Calculated properties

r²SCAN run on NaAuBr2 [R-3m] finished: formation energy = -0.9 eV per atom